Simulation summary

Within vdW-DF-C09, Ca2MgH4P2O10 [P-1] (+2% biaxial strain in the (001) plane) (remark: doubtful) is found to have a harmonic mean of the directional hole effective masses of 3.106 m_e.

SnSi$_{2}$C$_{3}$ [I-4m2] (+2.4% biaxial (001) strain at constant perpendicular cell length) was studied in LDA, where its harmonic mean of the directional hole effective masses equals 0.459 m_e, its E(ε) − E(0) equals 18.62 meV per atom and its mean in-plane stress σ$_{∥}$ (positive = tensile) equals 10.21 GPa.

Within PW91, ordered Sc$_{0.625}$In$_{0.375}$N [Pmm2] is found to have a harmonic mean of the directional hole effective masses of 0.677 m_e.

baddeleyite-type hafnium oxide (ε$_{biax}$ = -1.5% in the (100) plane) was studied in PBE (remark: doubtful), where its harmonic mean of the directional hole effective masses equals 2.419 m_e.